Computed values

crystal, symmetry, system, method, remark, result, experiment
double perovskite Ca2NiWO6, -, at 600 K, r2SCAN+U, -, Λ_median of heat-carrying phonons 14 nm; median group velocity vg of the heat carriers 3.1 km/s; median phonon scattering time for heat-carrying modes 3.9 ps, -
orthorhombic Ba4PdTi2O10, No. 64, at 600 K, r2SCAN meta-GGA, -, 100 × F_cubic/F_harmonic at classical thermal displacements 22; percent 4-phonon contribution to τ⁻¹ of heat-carrying phonons 22; percentage of lattice thermal conductivity from wave-like tunnelling 48, -
RhAsS4, C2/m, -, r2SCAN+SOC, "The undoped crystal's own electrons and holes change the coefficient by 10 μV/K or more up to 10¹⁹ per cm³ at 900 K, and the second set's often at heavier doping and lower temperature too. Those values hang on the gap, and on giving electrons and holes the same relaxation time. r2SCAN usually makes a gap too narrow. HSE06 gives these bands a gap of 1.41 eV", "intrinsic charge-carrier density (ni, 600 K) 3.9e+16 cm^-3; intrinsic charge-carrier density (ni, 900 K) 1.9e+18 cm^-3", -
orthorhombic LaPdGe2, No. 63, -, r2SCAN meta-GGA, -, root-mean-square displacement of La along one axis at 0 K 0.036 angstrom; root-mean-square displacement of Pd along one axis at 0 K 0.039 angstrom; root-mean-square displacement of Ge along one axis at 0 K 0.044 angstrom, -
anticotunnite Mg2Si, -, mobile electrons, r2SCAN+SOC, "The undoped crystal's own electrons and holes change the coefficient by 10 μV/K or more up to 10²⁰ per cm³ at 300 K, up to 10²¹ at 600 K and up to 10²¹ at 900 K, and the second set's often at heavier doping and lower temperature too. Those values, of which some even have their sign reversed, hang on the overlap, and on giving electrons and holes the same relaxation time. r2SCAN can close a real gap", highest power factor normalised by the relaxation time at room temperature 2.1 ×10¹⁰ W/(m K² s); highest power factor normalised by the relaxation time at 600 K 5.6 ×10¹⁰ W/(m K² s); highest power factor normalised by the relaxation time at 900 K 7.9 ×10¹⁰ W/(m K² s), -
ZnSnAs2, R3m, holes, r2SCAN+SOC, "The undoped crystal's own electrons and holes change the coefficient by 10 μV/K or more up to 10¹⁹ per cm³ at 300 K, up to 10²⁰ at 600 K and up to 10²⁰ at 900 K, and the second set's often at heavier doping and lower temperature too. Those values, of which some even have their sign reversed, hang on the gap, and on giving electrons and holes the same relaxation time. r2SCAN usually makes a gap too narrow. HSE06 gives these bands a gap of 0.04 eV", "S (300 K, doping 1e+18 cm⁻³) -60 uV/K; S (300 K, doping 1e+19 cm⁻³) 94 uV/K; S (300 K, doping 1e+20 cm⁻³) 97 uV/K; S (300 K, doping 1e+21 cm⁻³) 28 uV/K", -
monoclinic Si, No. 12, at 300 K, r2SCAN meta-GGA, -, "lattice component of thermal conductivity (κl) 64 W/(m·K); lattice thermal conductivity without isotope scattering 66 W/(m·K); κ_lat (grain size 100 nm) 21 W/(m·K); lattice heat diffusivity 40 mm²/s; constant-volume heat capacity 1.58 MJ/(m³ K); anharmonic linewidth/frequency (heat-capacity-weighted, %) 0.34", "Si (diamond, Fd-3m): thermal conductivity = 1.5 W/(cm K)"
rhombohedral CdGaPS, No. 160, -, r2SCAN meta-GGA, -, vibrational free energy F_vib at T = 50 K 38 meV per atom; vibrational free energy F_vib at T = 100 K 35 meV per atom; vibrational free energy F_vib at T = 200 K 17 meV per atom; vibrational free energy F_vib at T = 298 K -10 meV per atom; vibrational free energy F_vib at T = 600 K -135 meV per atom; vibrational free energy F_vib at T = 1000 K -359 meV per atom, -
monoclinic TlFeSe2, No. 12, at 300 K, r2SCAN+rVV10, -, "lattice component of thermal conductivity (κl) 0.67 W/(m·K); lattice thermal conductivity without isotope scattering 0.68 W/(m·K); κ_lat (grain size 100 nm) 0.62 W/(m·K); lattice heat diffusivity 0.44 mm²/s; constant-volume heat capacity 1.53 MJ/(m³ K); anharmonic linewidth/frequency (heat-capacity-weighted, %) 7.3", -
rhombohedral YbOCl, No. 166, at 600 K, r2SCAN+rVV10, -, 100 × F_cubic/F_harmonic at classical thermal displacements 22; percent 4-phonon contribution to τ⁻¹ of heat-carrying phonons 8; percentage of lattice thermal conductivity from wave-like tunnelling 2, -
trigonal Hf2S, No. 164, -, PBEsol+SOC, -, Tc (μ* = 0.10) 0.00 K; Tc (μ* = 0.16) 0.00 K, -
BaBi(SeO3)2Cl, Cmc21, -, HSE06 hybrid DFT, -, electronic dielectric constant 3.83; real part of the refractive index 1.96; linear birefringence 0.123; reflectivity below the band gap 0.105; αel 21.4 Å³ per formula unit, -